Computed values

RbMgSb (P4/nmm), (100) facet, slab thickness = 12.1 Å by DFT (r2SCAN) -> electron affinity 2.32 eV